{"compound": "trigonal cesium bismuth bromide", "system": "+3% [1-100] uniaxial strain", "method": "DFT (PBEsol)", "mh* (harmonic average over directions) [m_e]": 1.094, "energy relative to the unstrained structure [meV per atom]": 1.332, "stress along the uniaxial loading direction (positive for tension) [GPa]": 0.357}
{"compound": "Y2Sc3Al2InN8", "space_group": "Pmm2, orthorhombic", "system": "under +5.4% shear between [100] and [010]", "method": "DFT (PBEsol)", "mh* (harmonic average over directions) [m_e]": 0.421}
{"compound": "Sn2GeSiO8", "space_group": "Pm, monoclinic", "method": "DFT (PBE)", "mh* (harmonic average over directions) [m_e]": 1.623}
{"compound": "vacancy-ordered double perovskite rubidium hexabromostannate", "space_group": "Fm-3m, cubic", "system": "under biaxial strain of -0.5% in the (110) plane", "method": "DFT (PBE)", "remark": "doubtful", "mh* (harmonic average over directions) [m_e]": 1.308}
{"compound": "LaScSi2O7", "space_group": "C2, monoclinic", "method": "vdW-DF-cx", "remark": "doubtful", "mh* (harmonic average over directions) [m_e]": 2.012}
{"compound": "pyrite-type platinum diphosphide", "space_group": "Pa-3, cubic", "system": "under biaxial strain of +1.5% in the (001) plane", "method": "DFT (PBEsol)", "remark": "doubtful", "mh* (harmonic average over directions) [m_e]": 0.224}
{"compound": "ordered W0.5Mo0.5S2", "space_group": "P-6m2, hexagonal", "system": "under biaxial strain of +0.5% in the (0001) plane", "method": "GFN1-xTB (tight binding)", "remark": "doubtful: it relaxed to a cell whose proportions differ from the given one's by over 8%", "mh* (harmonic average over directions) [m_e]": 0.706, "energy relative to the unstrained structure [meV per atom]": 0.563, "average in-plane stress (tensile positive) [GPa]": 1.040}
{"compound": "Sr2ZrTiO6", "space_group": "Amm2, orthorhombic", "method": "DFT (PBEsol)", "remark": "doubtful", "mh* (harmonic average over directions) [m_e]": 1.394}